Computed values

| Formula | Space group | System | Method | E_form [eV/atom] |
|---|---|---|---|---|
| triclinic NbTe₂I₂ | P-1, #2 | no spin | r2SCAN+rVV10 | -0.47 |
| trigonal NaGdAu₂Ge₂ | P-3m1, #164 | - | PBE | -0.52 |
| cubic Ra₂BaTeO₆ | Fm-3m, #225 | - | r²SCAN | -2.42 |
| monoclinic Lu₄(CN₂)₃Cl₆ | C2, #5 | - | PBE | -1.40 |
| monoclinic ThNbSe₂Br₆ | C2/m, #12 | - | r2SCAN+D4 | -1.43 |
| rhombohedral MgZnTi₂O₆ | R-3, #148 | - | r²SCAN | -2.95 |
| orthorhombic LuAcS₃ | Pnma, #62 | - | r²SCAN | -2.45 |
| rhombohedral Na₃AgIn₄S₈ | R-3m, #166 | - | PBE | -0.74 |
| trigonal KMg₂PCl₂ | P-3m1, #164 | - | r2SCAN+rVV10 | -1.61 |
| hexagonal Rb₂NaMoCl₆ | P-6m2, #187 | - | r²SCAN | -1.82 |
| Ti6TlPbN | P4mm | - | LDA | -0.58 |
| rhombohedral Sr₄CoO₅ | R-3m, #166 | - | r2SCAN+U | -2.62 |
| orthorhombic K₂V₂Br₅F | Pmn2₁, #31 | - | r²SCAN | -1.80 |
| tetragonal Cs₂BeMn₂Te₄ | P4₂/mcm, #132 | - | r2SCAN+rVV10 | -0.86 |
| triclinic Cs₃NiO₂(O₂)₂ | P-1, #2 | - | r2SCAN+U | -1.11 |
| rhombohedral Rb₃Ag₃As₂ | R-3m, #166 | - | r²SCAN | -0.43 |